Calculated properties

Calculations on TaTe₂H (R3m) with LDA yield a formation energy of -0.50 eV atom⁻¹.
Calculations on Pd₂IrNb₃ (P4/mmm) with MS0 yield a formation energy of -0.47 eV atom⁻¹.
Calculations on MgTa2Sn (P4/mmm) with PBEsol yield a formation energy of 0.10 eV atom⁻¹.
With HSE06, we obtain for Sc4AsTe3 (Cmmm) (remark: doubtful: it includes the strain energy of another functional's geometry) a formation energy of -1.38 eV atom⁻¹.
Calculations on Zn₂Sn₃Mg₃O₈ (P4mm) with HSE06 yield a formation energy of -1.64 eV atom⁻¹.
Calculations on TaLiSe₂ (P6̄m2) with HSE06 (remark: doubtful: it includes the strain energy of another functional's geometry) yield a formation energy of -1.08 eV atom⁻¹.
Calculations on TaNbW2C3 (R3m) with rev-vdW-DF2 (remark: doubtful: it includes the strain energy of another functional's geometry) yield a formation energy of -0.25 eV atom⁻¹.
Calculations on Al₅Cu (I4/mcm) with HSE06 yield a formation energy of -0.02 eV atom⁻¹.
With PBEsol, we obtain for Ti4Ru3In (P4/mmm) a formation energy of -0.49 eV atom⁻¹.
Calculations on Zn2ZrTiO6 (R3) with HSE06 yield a formation energy of -2.59 eV atom⁻¹.
Calculations on Ni₅Cr (P4/mmm) with AM05 (remark: doubtful: it includes the strain energy of another functional's geometry) yield a formation energy of 0.01 eV atom⁻¹.
Calculations on As₄Se₃SCl₄ (Cm) with SevenNet-0+D3(BJ) (machine-learned potential) yield a formation energy of -0.46 eV atom⁻¹.
With SevenNet-0 (machine-learned potential), we obtain for TiTe3 (P4/mmm) a formation energy of -0.08 eV atom⁻¹.
With LDA, we obtain for ordered Co₄Si₀.₅Ge₀.₅ (P4/m) (remark: doubtful: it includes the strain energy of another functional's geometry) a formation energy of -0.15 eV atom⁻¹.
Calculations on AlPdF₆ (C2/m) with LDA (remark: doubtful: it includes the strain energy of another functional's geometry) yield a formation energy of -2.48 eV atom⁻¹.
Calculations on TiZr₂N₃ (Immm) with PBEsol yield a formation energy of -1.88 eV atom⁻¹.